crystal & space group & system & theory & remark & result \\
\hline
LaNiSi2 & Cmcm & r²SCAN geometry, c < a < b setting & r2SCAN + SOC + Boltzmann transport with a constant relaxation time & the same calculation in r2SCAN missed its lab check on Hall coefficients for a constant mean free path; so anisotropic that a polycrystal's value can lie far from the mean & normal Hall coefficient at 295 K (low field along a, negative for n-type conduction) 3.20 ×10⁻¹⁰ m³/C; ordinary RH (B ∥ b, B → 0, 295 K) 0.317 ×10⁻¹⁰ m³/C; low-field ordinary Hall coeff. (295 K, B ∥ c, n-type negative) 3.21 ×10⁻¹⁰ m³/C; direction-averaged initial slope dρ_H/dB of the ordinary Hall resistivity at 295 K (negative if electron-like) 2.24 ×10⁻¹⁰ m³/C \\
La4C2Br5 & Immm & r2SCAN-relaxed structure, a < b < c & LAK + Boltzmann transport with a constant relaxation time & the same calculation in r2SCAN missed its lab check on Hall coefficients for a constant mean free path; without dispersion, so weakly bound layers or chains may lie too far apart; a component's sign depends on the scattering that is assumed; may not be converged; so anisotropic that a polycrystal's value can lie far from the mean; numerically unsure, as it hardly conducts in one direction & normal Hall coefficient at 295 K (low field along a, negative for n-type conduction) -86.0 ×10⁻¹⁰ m³/C; ordinary RH (B ∥ b, B → 0, 295 K) -17.1 ×10⁻¹⁰ m³/C; low-field ordinary Hall coeff. (295 K, B ∥ c, n-type negative) -23.6 ×10⁻¹⁰ m³/C; direction-averaged initial slope dρ_H/dB of the ordinary Hall resistivity at 295 K (negative if electron-like) -42.2 ×10⁻¹⁰ m³/C \\
YPtP & P-6m2 & relaxed using the r2SCAN functional & PBEsol + Boltzmann transport with a constant mean free path & the same calculation in r2SCAN missed its lab check; a component's sign depends on the scattering that is assumed & normal Hall coefficient at 295 K (low field along a, negative for n-type conduction) -0.601 ×10⁻¹⁰ m³/C; low-field ordinary Hall coeff. (295 K, B ∥ c, n-type negative) 10.3 ×10⁻¹⁰ m³/C; direction-averaged initial slope dρ_H/dB of the ordinary Hall resistivity at 295 K (negative if electron-like) 3.04 ×10⁻¹⁰ m³/C \\
Bi2Nb3S6 & P63/mcm & relaxed using the r2SCAN functional & PBEsol + Boltzmann transport with a constant mean free path & the same calculation in r2SCAN missed its lab check & normal Hall coefficient at 295 K (low field along a, negative for n-type conduction) 9.22 ×10⁻¹⁰ m³/C; low-field ordinary Hall coeff. (295 K, B ∥ c, n-type negative) 25.1 ×10⁻¹⁰ m³/C; direction-averaged initial slope dρ_H/dB of the ordinary Hall resistivity at 295 K (negative if electron-like) 14.5 ×10⁻¹⁰ m³/C \\
Ir2ZnB2 & I4/mmm & relaxed using the r2SCAN functional & r2SCAN + SOC + Boltzmann transport with a constant relaxation time & the same calculation in r2SCAN missed its lab check on Hall coefficients for a constant mean free path; so anisotropic that a polycrystal's value can lie far from the mean & normal Hall coefficient at 295 K (low field along a, negative for n-type conduction) 48.9 ×10⁻¹⁰ m³/C; low-field ordinary Hall coeff. (295 K, B ∥ c, n-type negative) 2.14 ×10⁻¹⁰ m³/C; direction-averaged initial slope dρ_H/dB of the ordinary Hall resistivity at 295 K (negative if electron-like) 33.3 ×10⁻¹⁰ m³/C \\
La3Pd4Si4 & Immm & r2SCAN structure, axes a < b < c & LAK + Boltzmann transport with a constant mean free path & the same calculation in r2SCAN missed its lab check; so anisotropic that a polycrystal's value can lie far from the mean & normal Hall coefficient at 295 K (low field along a, negative for n-type conduction) 4.72 ×10⁻¹⁰ m³/C; ordinary RH (B ∥ b, B → 0, 295 K) 1.21 ×10⁻¹⁰ m³/C; low-field ordinary Hall coeff. (295 K, B ∥ c, n-type negative) -0.275 ×10⁻¹⁰ m³/C; direction-averaged initial slope dρ_H/dB of the ordinary Hall resistivity at 295 K (negative if electron-like) 1.89 ×10⁻¹⁰ m³/C \\
Ag & - & relaxed using the r2SCAN functional & PBEsol + Boltzmann transport with a constant mean free path & the same calculation in r2SCAN missed its lab check & weak-field ordinary Hall coefficient at 295 K -0.670 ×10⁻¹⁰ m³/C \\
ScAlGe & Cmcm & r2SCAN structure, axes a < c < b & LAK + Boltzmann transport with a constant relaxation time & the same calculation in r2SCAN missed its lab check on Hall coefficients for a constant mean free path; a component's sign depends on the scattering that is assumed & normal Hall coefficient at 295 K (low field along a, negative for n-type conduction) -0.209 ×10⁻¹⁰ m³/C; ordinary RH (B ∥ b, B → 0, 295 K) -2.94 ×10⁻¹⁰ m³/C; low-field ordinary Hall coeff. (295 K, B ∥ c, n-type negative) 6.70 ×10⁻¹⁰ m³/C; direction-averaged initial slope dρ_H/dB of the ordinary Hall resistivity at 295 K (negative if electron-like) 1.18 ×10⁻¹⁰ m³/C \\
LuAgPb & P-62m & relaxed using the r2SCAN functional & r2SCAN + SOC + Boltzmann transport with a constant mean free path & the same calculation in r2SCAN missed its lab check; so anisotropic that a polycrystal's value can lie far from the mean & normal Hall coefficient at 295 K (low field along a, negative for n-type conduction) -49.7 ×10⁻¹⁰ m³/C; low-field ordinary Hall coeff. (295 K, B ∥ c, n-type negative) 62.5 ×10⁻¹⁰ m³/C; direction-averaged initial slope dρ_H/dB of the ordinary Hall resistivity at 295 K (negative if electron-like) -12.3 ×10⁻¹⁰ m³/C \\
KHg & P-1 & r2SCAN-relaxed structure, a < b < c & r2SCAN + Boltzmann transport with a constant mean free path & this method missed its lab check; a component's sign depends on the scattering that is assumed; the bands' parts of the mean Hall coefficient nearly cancel, so unequal scattering could change even its sign; so anisotropic that a polycrystal's value can lie far from the mean & direction-averaged initial slope dρ_H/dB of the ordinary Hall resistivity at 295 K (negative if electron-like) -2.71 ×10⁻¹⁰ m³/C \\
C15 HfW2 & Fd-3m & r2SCAN structure & r2SCAN + SOC + Boltzmann transport with a constant mean free path & the same calculation in r2SCAN missed its lab check; the mean Hall coefficient's sign depends on the scattering that is assumed & weak-field ordinary Hall coefficient at 295 K -1.57 ×10⁻¹⁰ m³/C \\
ZrGa2 & Cmmm & r2SCAN structure, axes a < c < b & PBEsol + Boltzmann transport with a constant relaxation time & the same calculation in r2SCAN missed its lab check on Hall coefficients for a constant mean free path; a component's sign depends on the scattering that is assumed & normal Hall coefficient at 295 K (low field along a, negative for n-type conduction) -4.00 ×10⁻¹⁰ m³/C; ordinary RH (B ∥ b, B → 0, 295 K) 2.71 ×10⁻¹⁰ m³/C; low-field ordinary Hall coeff. (295 K, B ∥ c, n-type negative) 2.61 ×10⁻¹⁰ m³/C; direction-averaged initial slope dρ_H/dB of the ordinary Hall resistivity at 295 K (negative if electron-like) 0.441 ×10⁻¹⁰ m³/C \\
BaCd2 & Imma & r2SCAN-relaxed structure, a < b < c & PBEsol + Boltzmann transport with a constant mean free path & the same calculation in r2SCAN missed its lab check; the mean Hall coefficient's sign depends on the scattering that is assumed & normal Hall coefficient at 295 K (low field along a, negative for n-type conduction) -2.74 ×10⁻¹⁰ m³/C; ordinary RH (B ∥ b, B → 0, 295 K) 6.10 ×10⁻¹⁰ m³/C; low-field ordinary Hall coeff. (295 K, B ∥ c, n-type negative) -11.5 ×10⁻¹⁰ m³/C; direction-averaged initial slope dρ_H/dB of the ordinary Hall resistivity at 295 K (negative if electron-like) -2.71 ×10⁻¹⁰ m³/C \\
Sr2Pb3 & P4/mbm & relaxed using the r2SCAN functional & r2SCAN + Boltzmann transport with a constant mean free path & this method missed its lab check & normal Hall coefficient at 295 K (low field along a, negative for n-type conduction) 1.23 ×10⁻¹⁰ m³/C; low-field ordinary Hall coeff. (295 K, B ∥ c, n-type negative) 10.2 ×10⁻¹⁰ m³/C; direction-averaged initial slope dρ_H/dB of the ordinary Hall resistivity at 295 K (negative if electron-like) 4.23 ×10⁻¹⁰ m³/C \\
alpha-V3S & - & relaxed using the r2SCAN functional & r2SCAN + Boltzmann transport with a constant relaxation time & this method missed its lab check on Hall coefficients for a constant mean free path & normal Hall coefficient at 295 K (low field along a, negative for n-type conduction) -3.15 ×10⁻¹⁰ m³/C; low-field ordinary Hall coeff. (295 K, B ∥ c, n-type negative) -2.46 ×10⁻¹⁰ m³/C; direction-averaged initial slope dρ_H/dB of the ordinary Hall resistivity at 295 K (negative if electron-like) -2.92 ×10⁻¹⁰ m³/C \\
NbSiAs & P4/nmm & relaxed using the r2SCAN functional & LAK + Boltzmann transport with a constant relaxation time & the same calculation in r2SCAN missed its lab check on Hall coefficients for a constant mean free path; the mean Hall coefficient's sign depends on the scattering that is assumed & normal Hall coefficient at 295 K (low field along a, negative for n-type conduction) -12.2 ×10⁻¹⁰ m³/C; low-field ordinary Hall coeff. (295 K, B ∥ c, n-type negative) -13.0 ×10⁻¹⁰ m³/C; direction-averaged initial slope dρ_H/dB of the ordinary Hall resistivity at 295 K (negative if electron-like) -12.5 ×10⁻¹⁰ m³/C \\
triclinic RhBi2 & - & r2SCAN-relaxed structure, a < b < c & LAK + Boltzmann transport with a constant mean free path & the same calculation in r2SCAN missed its lab check; without dispersion, so weakly bound layers or chains may lie too far apart; a component's sign depends on the scattering that is assumed & direction-averaged initial slope dρ_H/dB of the ordinary Hall resistivity at 295 K (negative if electron-like) 13.3 ×10⁻¹⁰ m³/C \\
LaCuSn & P63/mmc & relaxed using the r2SCAN functional & r2SCAN + SOC + Boltzmann transport with a constant relaxation time & the same calculation in r2SCAN missed its lab check on Hall coefficients for a constant mean free path; the mean Hall coefficient's sign depends on the scattering that is assumed; so anisotropic that a polycrystal's value can lie far from the mean & normal Hall coefficient at 295 K (low field along a, negative for n-type conduction) 25.7 ×10⁻¹⁰ m³/C; low-field ordinary Hall coeff. (295 K, B ∥ c, n-type negative) 26.4 ×10⁻¹⁰ m³/C; direction-averaged initial slope dρ_H/dB of the ordinary Hall resistivity at 295 K (negative if electron-like) 25.9 ×10⁻¹⁰ m³/C \\
LuAu2 & I4/mmm & - & RPBE + Boltzmann transport with electron-phonon scattering & the same calculation in r2SCAN missed its lab check on Hall coefficients for a constant mean free path & normal Hall coefficient at 295 K (low field along a, negative for n-type conduction) -2.38 ×10⁻¹⁰ m³/C; low-field ordinary Hall coeff. (295 K, B ∥ c, n-type negative) 2.03 ×10⁻¹⁰ m³/C; direction-averaged initial slope dρ_H/dB of the ordinary Hall resistivity at 295 K (negative if electron-like) -0.906 ×10⁻¹⁰ m³/C; lattice-scattering-limited Hall mobility at 295 K based on averages over directions 10 cm²/Vs \\
ZrSb2 & Pnnm & r²SCAN geometry, c < a < b setting & r2SCAN + SOC + Boltzmann transport with a constant relaxation time & the same calculation in r2SCAN missed its lab check on Hall coefficients for a constant mean free path; the mean Hall coefficient's sign depends on the scattering that is assumed; so anisotropic that a polycrystal's value can lie far from the mean & normal Hall coefficient at 295 K (low field along a, negative for n-type conduction) -30.5 ×10⁻¹⁰ m³/C; ordinary RH (B ∥ b, B → 0, 295 K) -16.5 ×10⁻¹⁰ m³/C; low-field ordinary Hall coeff. (295 K, B ∥ c, n-type negative) -66.9 ×10⁻¹⁰ m³/C; direction-averaged initial slope dρ_H/dB of the ordinary Hall resistivity at 295 K (negative if electron-like) -38.0 ×10⁻¹⁰ m³/C \\
Hg2AsF6 & C2/m & structure optimized with r2SCAN, axes chosen so that b > c > a & r2SCAN + Boltzmann transport with a constant relaxation time & this method missed its lab check on Hall coefficients for a constant mean free path; without dispersion, so weakly bound layers or chains may lie too far apart; so anisotropic that a polycrystal's value can lie far from the mean; numerically unsure, as it hardly conducts in one direction & direction-averaged initial slope dρ_H/dB of the ordinary Hall resistivity at 295 K (negative if electron-like) 9.94 ×10⁻¹⁰ m³/C \\
BaRu3Sn6 & Cmcm & r²SCAN geometry, c < a < b setting & PBEsol + Boltzmann transport with a constant mean free path & the same calculation in r2SCAN missed its lab check; so anisotropic that a polycrystal's value can lie far from the mean & normal Hall coefficient at 295 K (low field along a, negative for n-type conduction) -2.96 ×10⁻¹⁰ m³/C; ordinary RH (B ∥ b, B → 0, 295 K) 6.97 ×10⁻¹⁰ m³/C; low-field ordinary Hall coeff. (295 K, B ∥ c, n-type negative) 20.2 ×10⁻¹⁰ m³/C; direction-averaged initial slope dρ_H/dB of the ordinary Hall resistivity at 295 K (negative if electron-like) 8.06 ×10⁻¹⁰ m³/C \\
LuCu2 & Imma & r2SCAN-relaxed structure, a < b < c & HSE06 + Boltzmann transport with a constant mean free path & the same calculation in r2SCAN missed its lab check & normal Hall coefficient at 295 K (low field along a, negative for n-type conduction) -0.850 ×10⁻¹⁰ m³/C; ordinary RH (B ∥ b, B → 0, 295 K) 0.780 ×10⁻¹⁰ m³/C; low-field ordinary Hall coeff. (295 K, B ∥ c, n-type negative) 1.52 ×10⁻¹⁰ m³/C; direction-averaged initial slope dρ_H/dB of the ordinary Hall resistivity at 295 K (negative if electron-like) 0.482 ×10⁻¹⁰ m³/C \\
A15 Mo3Os & Pm-3n & relaxed using the r2SCAN functional & r2SCAN + SOC + Boltzmann transport with a constant mean free path & the same calculation in r2SCAN missed its lab check; the mean Hall coefficient's sign depends on the scattering that is assumed & weak-field ordinary Hall coefficient at 295 K -0.188 ×10⁻¹⁰ m³/C \\
AlB2-type ScB2 & - & relaxed using the r2SCAN functional & r2SCAN + Boltzmann transport with a constant mean free path & this method missed its lab check; a component's sign depends on the scattering that is assumed; the bands' parts of the mean Hall coefficient nearly cancel, so unequal scattering could change even its sign & normal Hall coefficient at 295 K (low field along a, negative for n-type conduction) 0.429 ×10⁻¹⁰ m³/C; low-field ordinary Hall coeff. (295 K, B ∥ c, n-type negative) -0.503 ×10⁻¹⁰ m³/C; direction-averaged initial slope dρ_H/dB of the ordinary Hall resistivity at 295 K (negative if electron-like) 0.118 ×10⁻¹⁰ m³/C \\
CaCu & P21/m & r2SCAN structure, axes b < a < c & LAK + Boltzmann transport with a constant mean free path & the same calculation in r2SCAN missed its lab check; so anisotropic that a polycrystal's value can lie far from the mean & direction-averaged initial slope dρ_H/dB of the ordinary Hall resistivity at 295 K (negative if electron-like) -3.81 ×10⁻¹⁰ m³/C \\
LaPtGa & Pnma & r2SCAN-optimized geometry with lattice parameters b < a < c & LAK + Boltzmann transport with a constant mean free path & the same calculation in r2SCAN missed its lab check; the mean Hall coefficient's sign depends on the scattering that is assumed & normal Hall coefficient at 295 K (low field along a, negative for n-type conduction) -0.448 ×10⁻¹⁰ m³/C; ordinary RH (B ∥ b, B → 0, 295 K) -3.72 ×10⁻¹⁰ m³/C; low-field ordinary Hall coeff. (295 K, B ∥ c, n-type negative) -2.10 ×10⁻¹⁰ m³/C; direction-averaged initial slope dρ_H/dB of the ordinary Hall resistivity at 295 K (negative if electron-like) -2.09 ×10⁻¹⁰ m³/C \\
SrOs2P2 & I4/mmm & relaxed using the r2SCAN functional & LAK + Boltzmann transport with a constant mean free path & the same calculation in r2SCAN missed its lab check & normal Hall coefficient at 295 K (low field along a, negative for n-type conduction) 3.40 ×10⁻¹⁰ m³/C; low-field ordinary Hall coeff. (295 K, B ∥ c, n-type negative) -1.15 ×10⁻¹⁰ m³/C; direction-averaged initial slope dρ_H/dB of the ordinary Hall resistivity at 295 K (negative if electron-like) 1.88 ×10⁻¹⁰ m³/C \\
SrIrIn2 & Cmcm & structure optimized with r2SCAN, axes chosen so that b > c > a & LAK + Boltzmann transport with a constant mean free path & the same calculation in r2SCAN missed its lab check; the mean Hall coefficient's sign depends on the scattering that is assumed; so anisotropic that a polycrystal's value can lie far from the mean & normal Hall coefficient at 295 K (low field along a, negative for n-type conduction) -4.75 ×10⁻¹⁰ m³/C; ordinary RH (B ∥ b, B → 0, 295 K) 0.622 ×10⁻¹⁰ m³/C; low-field ordinary Hall coeff. (295 K, B ∥ c, n-type negative) 2.33 ×10⁻¹⁰ m³/C; direction-averaged initial slope dρ_H/dB of the ordinary Hall resistivity at 295 K (negative if electron-like) -0.598 ×10⁻¹⁰ m³/C \\
Ru3Sn7 & Im-3m & r2SCAN structure & LAK + Boltzmann transport with a constant relaxation time & the same calculation in r2SCAN missed its lab check on Hall coefficients for a constant mean free path & weak-field ordinary Hall coefficient at 295 K 7.22 ×10⁻¹⁰ m³/C \\
YRh5 & P6/mmm & relaxed using the r2SCAN functional & LAK + Boltzmann transport with a constant relaxation time & the same calculation in r2SCAN missed its lab check on Hall coefficients for a constant mean free path & normal Hall coefficient at 295 K (low field along a, negative for n-type conduction) 0.408 ×10⁻¹⁰ m³/C; low-field ordinary Hall coeff. (295 K, B ∥ c, n-type negative) 0.745 ×10⁻¹⁰ m³/C; direction-averaged initial slope dρ_H/dB of the ordinary Hall resistivity at 295 K (negative if electron-like) 0.520 ×10⁻¹⁰ m³/C \\
Lu5Ge3C & P63/mcm & relaxed using the r2SCAN functional & PBEsol + Boltzmann transport with a constant relaxation time & the same calculation in r2SCAN missed its lab check on Hall coefficients for a constant mean free path; so anisotropic that a polycrystal's value can lie far from the mean & normal Hall coefficient at 295 K (low field along a, negative for n-type conduction) 8.72 ×10⁻¹⁰ m³/C; low-field ordinary Hall coeff. (295 K, B ∥ c, n-type negative) 7.57 ×10⁻¹⁰ m³/C; direction-averaged initial slope dρ_H/dB of the ordinary Hall resistivity at 295 K (negative if electron-like) 8.34 ×10⁻¹⁰ m³/C \\